DFT results

Compound, Symmetry, Case, Functional, Remark, Result
α-cristobalite SiO2(101) with 4.9 single silanols per nm², -, "reaction O-Ga(NMe2)2* + H → O-Ga(NMe2)* + HNMe2 (ligand's removal by a hydrogen atom; following O-H* + Ga(NMe2)3 → O-Ga(NMe2)2* + HNMe2; the grafted Ga is bonded to one O and one OH of the surface), 1.63 nm² cell", transition-state theory on rev-vdW-DF2//r2SCAN+rVV10, not checked against measurements; the saddle may be that of another motion, "decadic logarithm of the rate per available site in 1/s, from the gas phase over the barrier, at 1 Torr and 100 °C 5.0; decadic logarithm of the rate per available site in 1/s, from the gas phase over the barrier, at 1 Torr and 200 °C 5.1; decadic logarithm of the rate per available site in 1/s, from the gas phase over the barrier, at 1 Torr and 300 °C 5.2; decadic logarithm of the rate per available site in 1/s, from the gas phase over the barrier, at 1 Torr and 400 °C 5.2"
adsorbed H atom on the mixed Al–Rh termination of RhAl(110) in the presence of preadsorbed Cl (6.9 atoms nm⁻²), -, lateral cell area: 1.01 nm², rev-vdW-DF2, this method missed its lab check on clean surfaces, energy of formation from H2(g) -0.31 eV; weakening of adsorption relative to the clean surface (positive if weaker) 0.19 eV
TiN(100) (clean surface), -, "F atom (bonded to C; one of 2 alike) of intact adsorbed CF3, 0.86 nm⁻² coverage", r2SCAN ΔSCF on r2SCAN+rVV10 geometries, not checked against measurements; the hole is probably overscreened in this small cell, "BE(F 1s) + Φ(adsorbate-free surface) − BE(F 1s, F bonded to H in HF gas) -4.09 eV; F 1s BE shift due to final-state effects, referenced to F bound to H in HF vapor (WF of the adsorbate-free surface added to the BE) -3.73 eV"
polar orthorhombic (Pca21) Hf0.5Zr0.5O2 with Al on 3.12% of the cation sites and H on 1.56% of the anion sites, -, "fully relaxed, single Zr16Hf15AlO63H SQS", r2SCAN+rVV10, -, effective coordination number of aluminum 5.8; average bond length of Al 1.955 Å; effective coordination number of hafnium 6.8; average bond length of Hf 2.125 Å; effective coordination number of zirconium 6.7; average bond length of Zr 2.142 Å
bare NiO(100), -, "etch step NF3(g) → F (on 1 Ni) + NF2 (on 1 Ni) (NF3 breaking its N-F bond), 1.38 nm² cell", r2SCAN+rVV10, not checked against measurements; no Hubbard U, "adsorption energy E_ads prior to reaction, with negative values for exothermic adsorption -0.54 eV; product energy with respect to the separated reactants -1.28 eV"
cyclo[CH(SiCl2)CHCHCHCH]* dissociation to cyclo[CH(SiCl)CHCHCHCH]* + Cl* over the Sc/Si-terminated (010) surface of ScSi (indexed with c < a < b), -, -, RPBE//rev-vdW-DF2, not checked against measurements, energy of reaction with all species adsorbed separately -0.46 eV
Ni3Si, "Pm-3m, No. 221", "lanthanum impurity atoms dissolved, chemical-potential range limited by precipitation of the pure elements or by vacancies forming spontaneously, without other compounds as competing phases", RPBE on r2SCAN geometries, the same calculation in r2SCAN missed its lab check; this route is in doubt, "equilibrium activation energy for diffusion by the Ni vacancy mechanism, relative to its most stable site (Ni-rich limit) 4.06 eV; activation energy for Ni-vacancy-mediated diffusion at equilibrium under Si-rich conditions, referenced to the most stable site 1.22 eV"
bare W(110), -, "C atom (bonded to 2 H and 2 C, and to W of the surface) of intact adsorbed butanal, coverage 0.88 per nm²", r2SCAN ΔSCF on r2SCAN+rVV10 geometries, not checked against measurements, "core-level C 1s binding-energy shift (relative to C bonded to 2 H and 2 C in gaseous butanal, 1.50 and 1.52 Å from its heavy neighbours, after adding the adsorbate-free surface's work function) -1.08 eV; initial-state part of the C 1s shift (relative to C bonded to 2 H and 2 C in gaseous butanal, 1.50 and 1.52 Å from its heavy neighbours, after adding the adsorbate-free surface's work function) 1.75 eV; final-state (screening) part of the C 1s shift (relative to C bonded to 2 H and 2 C in gaseous butanal, 1.50 and 1.52 Å from its heavy neighbours, after adding the adsorbate-free surface's work function) -2.83 eV"